At the PBEsol level, tellurium substituting for sulfur in orthorhombic InS (indium monosulfide) (Pnnm) (1/16 substitution) (remark: doubtful: it relaxed to a cell whose proportions differ from the given one's by over 8%) shows a substitutional energy of 0.9 eV.
At the r2SCAN level, the (11-20) trigonal Rb2LiRhBr6 surface (P-3m1) (10.9-Å-thick slab) shows an electron affinity χ of 4.6 eV.
According to optB88-vdW, the (101) tetragonal Sc5RhAg4 surface (P4/mmm) (9.7-Å-thick slab) (remark: doubtful: it includes the strain energy of another functional's geometry) has a γ_surf of 1.5 J m⁻².
According to PBEsol, the (100) surface of LaScTiIr2 (I-4m2) (8.5 Å film) has an electronic density of states near the Fermi level (within about 0.2 eV) of 0.972 states/eV per atom.